According to RPBE//rev-vdW-DF2, the reaction Mo(PhEt)2* → Mo(cyclo[C(CHCH3)CHCHCHCHCH])(PhEt)* + H* on Mo(321) precovered with 0.6 PhEt per nm² (1.67 nm² cell, PhEt: ethylbenzene) (remark: it binds differently on the clean surface) has a ΔE$_{a}$,app (covered − clean), with gas-phase reference states of 0.69 eV. At the rev-vdW-DF2 level, the surface reaction NbCl$_{5}$_ad → NbCl$_{4}$_ad + Cl_ad on Si-terminated NbSi$_{2}$(10-12) in the presence of 5.2 coadsorbed I per nm² (surface cell area 1.53 nm²) (remark: this method missed its lab check on clean surfaces' barriers; only an estimate, as no saddle converged; it binds differently on the clean surface) shows a ΔE$_{a}$,app (covered − clean), with gas-phase reference states of 1.68 eV. According to RPBE//rev-vdW-DF2, the reaction Ru(CH2CHCHCH2)(PhEt)* → Ru(cyclo[C(CH2CH2)CHCHCHCHCH])(CH2CHCHCH2)* + H* on Ru(10-15) precovered with 5.9 O per nm² (1.69 nm² cell, PhEt: ethylbenzene) (remark: the layer rearranges into a higher form than its reference, and a lower one may exist; the search may have missed a lower arrangement of the layer; it binds differently on the clean surface) has a ΔE$_{a}$,app (covered − clean), with gas-phase reference states of 1.66 eV. According to RPBE//rev-vdW-DF2, the reaction H2* + Cl* → HCl* + H* on Ir(111) precovered with 7.8 Cl per nm² (1.03 nm² cell) (remark: the layer rearranges into a higher form than its reference, and a lower one may exist; the search may have missed a lower arrangement of the layer; it binds differently on the clean surface; the clean surface's value is doubtful) has a ΔE$_{a}$,app (covered − clean), with gas-phase reference states of 1.19 eV. According to optB88-vdW//rev-vdW-DF2, the reaction AlH(CH3)2* → Al(CH3)2* + H* on Al-terminated Al3Ta(110) precovered with 8.6 CH3 per nm² (1.4 nm² cell) (remark: the same calculation in rev-vdW-DF2 missed its lab check on clean surfaces' barriers; the layer has a lower arrangement that the search missed; the layer rearranges into a higher form than its reference, and a lower one may exist; it binds differently on the clean surface) has a ΔE$_{a}$,app (covered − clean), with gas-phase reference states of 2.24 eV. According to RPBE//rev-vdW-DF2, Co(CH$_{2}$CHCH$_{2}$)(CO)$_{3}$* ⟶ Co(CH$_{2}$CHCH$_{2}$)(CO)$_{2}$* + CO* on Co/Si-terminated CoSi(100) with an H areal density of 15.4 atoms per nm² (surface cell area 1.56 nm²) (remark: the clean surface's value is doubtful) has a ΔE$_{a}$,app (covered − clean), with gas-phase reference states of 1.33 eV. At the optB88-vdW//rev-vdW-DF2 level, the surface reaction SiH$_{4}$_ad → SiH$_{3}$_ad + H_ad on Si-terminated Mo$_{3}$Si(110) in the presence of 8.9 coadsorbed Cl per nm² (surface cell area 1.35 nm²) (remark: the same calculation in rev-vdW-DF2 missed its lab check on clean surfaces' barriers; the layer rearranges into a higher form than its reference, and a lower one may exist; it binds differently on the clean surface) shows a ΔE$_{a}$,app (covered − clean), with gas-phase reference states of 2.21 eV. At the r2SCAN+rVV10//rev-vdW-DF2 level, the reaction Al(CH3)3* → Al(CH3)2* + CH3* on Al/Co-terminated CoAl(110) precovered with 6.6 Cl per nm² (0.91 nm² cell) (remark: the same calculation in rev-vdW-DF2 missed its lab check on clean surfaces' barriers; the saddle has no imaginary mode on a rigid slab; the energy of spin polarization is rev-vdW-DF2's; the layer rearranges into a higher form than its reference, and a lower one may exist; the slab's lower magnetic state isn't used; it binds differently on the clean surface; DFT didn't follow the whole path; the clean surface's value is doubtful) shows a ΔE$_{a}$,app (covered − clean), with gas-phase reference states of 1.20 eV. According to optB88-vdW//rev-vdW-DF2, AlH(CH$_{3}$)$_{2}$(ads) → Al(CH$_{3}$)$_{2}$(ads) + H(ads) on Al-terminated Al$_{3}$Ti(110), CH$_{3}$CH(CH$_{3}$)O-precovered at 3.6 nm⁻² (surface cell area 1.4 nm²) (remark: the same calculation in rev-vdW-DF2 missed its lab check on clean surfaces' barriers; the layer rearranges into a higher form than its reference, and a lower one may exist; the barrier may be too low, as DFT didn't follow the whole path; it binds differently on the clean surface) has a ΔE$_{a}$,app (covered − clean), with gas-phase reference states of 1.02 eV. According to r2SCAN+rVV10//rev-vdW-DF2, H$_{2}$O$_{2}$* → 2 OH* on Rh(111) with 1.9 EtCp/nm² preadsorbed (surface cell area 1.57 nm²) (remark: the same calculation in rev-vdW-DF2 missed its lab check on clean surfaces' barriers; the slab's lower magnetic state isn't used; the clean surface's cell may differ in width; the clean surface's value is doubtful; the top lies below the separated reactants or products) has a ΔE$_{a}$,app (covered − clean), with gas-phase reference states of -0.03 eV. At the RPBE//rev-vdW-DF2 level, the reaction Ir(CH2CHCH2)(CH2CCH2)* → Ir(CH2CHCH2)* + CH2CCH2* on Si-terminated IrSi(011) (axes b < a < c) precovered with 15.3 Si per nm² (1.57 nm² cell) (remark: the saddle has no imaginary mode on a rigid slab; the surface itself rearranges; the layer is metastable; the saddle is mainly another motion than the bond's breaking; it binds differently on the clean surface) shows a ΔE$_{a}$,app (covered − clean), with gas-phase reference states of -0.64 eV. According to optB88-vdW//rev-vdW-DF2, the reaction SiH2I2* → SiH2I* + I* on Si-terminated tetragonal MoSi2(112) precovered with 3.6 (Cp) per nm² (surface cell area 1.65 nm²) (remark: the same calculation in rev-vdW-DF2 missed its lab check on clean surfaces' barriers; the layer rearranges into a higher form than its reference, and a lower one may exist; the search may have missed a lower arrangement of the layer; the clean surface's cell may differ in width) has a ΔE$_{a}$,app (covered − clean), with gas-phase reference states of 1.03 eV. At the optB88-vdW//rev-vdW-DF2 level, Ni(CO)$_{4}$* → Ni(CO)$_{3}$* + CO* on the (110) face of NiAl, Al/Ni-terminated, with 6.4 CO nm⁻² preadsorbed (surface cell area 0.94 nm²) (remark: the same calculation in rev-vdW-DF2 missed its lab check on clean surfaces' barriers; the clean surface was searched harder than the layer; it binds differently on the clean surface; the clean surface's value is doubtful) shows a ΔE$_{a}$,app (covered − clean), with gas-phase reference states of 1.63 eV. According to optB88-vdW//rev-vdW-DF2, the reaction Ni(CH2CHCH2)(Cp)* → Ni(CH2CHCH2)* + (Cp)* on Si-terminated NiSi2(111) precovered with 5.2 H per nm² (1.15 nm² cell) (remark: the same calculation in rev-vdW-DF2 missed its lab check on clean surfaces' barriers; DFT didn't follow the whole path; the clean surface's value is doubtful) has a ΔE$_{a}$,app (covered − clean), with gas-phase reference states of 0.28 eV. At the optB88-vdW//rev-vdW-DF2 level, SiH$_{3}$N(CH$_{3}$)$_{2}$(ads) → N(CH$_{3}$)$_{2}$(ads) + SiH$_{3}$(ads) on Si-terminated TiSi$_{2}$(111) (C54 phase) precovered with 13.2×10¹⁴ F atoms/cm² (surface cell area 1.36 nm²) (remark: the same calculation in rev-vdW-DF2 missed its lab check on clean surfaces' barriers; the layer has a lower arrangement that the search missed; the barrier may be too high, as the path starts above the reactants' lowest state; the surface itself rearranges; counts from the reactant's rearranged layer; the top may be too high, as its layer is in a higher form than the reactant's; the search may have missed a lower arrangement of the layer; may include a further rebuilding of the surface; the layer is metastable; the clean surface's value is doubtful; it binds differently on the clean surface) shows a ΔE$_{a}$,app (covered − clean), with gas-phase reference states of 0.58 eV. According to r2SCAN+rVV10//rev-vdW-DF2, the reaction CoCp(CO)2* → Co(cyclo[CCHCHCHCH])(CO)2* + H* on Si-terminated CoSi2(111) precovered with 3.4 (Cp) per nm² (1.49 nm² cell) (remark: the same calculation in rev-vdW-DF2 missed its lab check on clean surfaces' barriers; the barrier may be far too high, as the path may not begin at the reactant's lowest pose; the surface itself rearranges; the layer rearranges into a higher form than its reference, and a lower one may exist; the search may have missed a lower arrangement of the layer; it binds differently on the clean surface) has a ΔE$_{a}$,app (covered − clean), with gas-phase reference states of 2.05 eV. According to RPBE//rev-vdW-DF2, TaI$_{5}$(ads) → TaI$_{4}$(ads) + I(ads) on Si-terminated TaSi$_{2}$(10-12), CH$_{3}$-precovered at 6.5 nm⁻² (surface cell area 1.53 nm²) (remark: the surface itself rearranges; the clean surface was searched harder than the layer; it binds differently on the clean surface; the clean surface's value is doubtful) has a ΔE$_{a}$,app (covered − clean), with gas-phase reference states of 1.26 eV. According to rev-vdW-DF2, the reaction Cu(hfac)(vtms)* → Cu(hfac)* + vtms* on Al-terminated θ-CuAl2(001) precovered with 1.6 CH3CH(CH2)CH3 per nm² (1.83 nm² cell, hfac: hexafluoroacetylacetonate, vtms: vinyltrimethylsilane, SiC5H12) (remark: this method missed its lab check on clean surfaces' barriers; the layer has a lower arrangement that the search missed; the barrier may be too high, as the path starts above the reactants' lowest state; the saddle has no imaginary mode on a rigid slab; the layer rearranges into a lower form than its reference; the clean surface's value is doubtful) has a ΔE$_{a}$,app (covered − clean), with gas-phase reference states of -0.28 eV.